First-principles data

| Formula | Space group | Case | Functional | Result |
|---|---|---|---|---|
| HgGaSbTe | Pmn21, #31 | - | HSE06 | theoretical band-gap energy 0.39 eV |
| HfCu2 | P6/mmm, #191 | (10-11) surface | r2SCAN | non-dissociative H2O adsorption energy with the r2SCAN functional -0.93 eV |
| Zr6ZnIn5 | Cmmm, #65 | - | r2SCAN | shear modulus μ 50 GPa; E 128 GPa |
| NbSi | Pnma, #62 | - | r2SCAN | volume 15.4 Å^3/atom |
| Ga4GeAs2Te | I-42m | - | r2SCAN+rVV10 | total magnetic moment per atom 0.00 μB/atom |
| CuGeAsS | I212121 | elements: metals | r2SCAN | lowest E_f (antisite pair) 1.19 eV |
| orthorhombic ErVO3 | - | - | r2SCAN | volume 11.0 Å^3/atom |
| scheelite-type strontium molybdate | - | - | r2SCAN | energy to create one oxygen vacancy on a crystal facet 5.11 eV |
| Nb3Ge (niobium-germanium) | P42/n, #86 | - | r2SCAN+rVV10 | total magnetic moment per atom 0.00 μB/atom |
| BiBO3 | P21/c | - | a search for surface states (r2SCAN) | theoretical intrusion of empty surface bands into the bulk gap 0.00 eV; theoretical extent of occupied surface states into the band gap 0.00 eV; theoretical portion of the bandgap spanned by surface states 0.00 eV |
| ordered Sr0.125Ca0.875VO2 | C2, #5 | (100) surface | r2SCAN | specific surface energy 1.50 J m-2 |
| AgCrSe2 (silver chromium diselenide) | R3m, #160 | - | r2SCAN+rVV10 | formation energy per atom -0.57 eV atom⁻¹ |
| DyFe2SiC | Cmcm | - | r2SCAN | shear modulus μ 84 GPa; E 211 GPa |
| HgZn2Te3 | Cc | interstitial Cl | the study of a defect in DD-RSH-CAM (with r2SCAN+rVV10's lattice and size correction) | donor ionisation energy EC − ED calculated with DD-RSH-CAM 1.06 eV; defect acceptor level above the VBM (DD-RSH-CAM) 0.74 eV; DD-RSH-CAM depth of the defect's deepest level from the nearer band edge 0.74 eV |
| Zr4Cu3 | I4/mmm, #139 | - | r2SCAN | volume 18.2 Å^3/atom |
| ordered In0.2Al0.8Sb | Imm2, #44 | - | r2SCAN | total magnetic moment per atom 0.00 μB/atom |